At the PBEsol level, LuAl2GaO6 [R3] (remark: doubtful) shows a mean bond length between the Lu site and its 6 nearest neighbours of 2.217 Å.

At the PBE level, LuGaO3 [C2/m] shows a mean bond length between the Lu site and its 6 nearest neighbours of 2.223 Å.

According to r2SCAN, C-type Lu2Si2O7 has a mean bond length between the Lu site and its 6 nearest neighbours of 2.231 Å.

At the PBEsol level, K2LaLuTe4 [C2/m] shows a mean bond length between the Lu site and its 6 nearest neighbours of 3.038 Å.

According to r2SCAN, YLuSc8Ga2N12 [C2/m] has a mean bond length between the Lu site and its 6 nearest neighbours of 2.263 Å.

At the PBEsol level, LuInGa2O6 [P-3m1] (in the unit cell of ScInGa2O6) (remark: doubtful) shows a mean bond length between the Lu site and its 6 nearest neighbours of 2.170 Å.